When the (11-20) surface of Ti2Ge (space group P63/mmc) (13.4 Å film) is calculated with HSE06 (remark: doubtful: it includes the strain energy of another functional's geometry), the surface energy σ is 1.85 J/m2.
When the (100) surface of BaAuNiSn2 (space group P4/nmm) (7.0 Å film) is calculated with HISS+SOC (remark: doubtful: it includes the strain energy of another functional's geometry), the surface energy σ is 0.77 J/m2.
When the (110) surface of ScZrZn2 (space group P4/mmm) (4.6 Å film) is calculated with r²SCAN+SOC, the surface energy σ is 1.63 J/m2.
We ran PET-OMat-S (machine-learned potential) on the (010) surface of Ga2Al3As3Sb2 (space group Imm2) (8.3 Å film) and found that its surface energy σ is 0.54 J/m2.
When the (100) surface of Mg2IrZn2 (space group C2/c) (9.1 Å film) is calculated with r2SCAN, the surface energy σ is 1.00 J/m2.
When Ta2Ni3(100) surface (space group P4/nmm, No. 129) (6.3 Å thick film) is calculated with EAM (force field), the surface energy σ is 2.18 J/m2.
When Sc3Ga(10-10) surface (space group P63/mmc, No. 194) (10.7 Å thick film) is calculated with r2SCAN, the surface energy σ is 1.42 J/m2.
When the (001) surface of Hf2Au8Zn (space group Immm) (19.0 Å film) is calculated with PBEsol, the surface energy σ is 1.60 J/m2.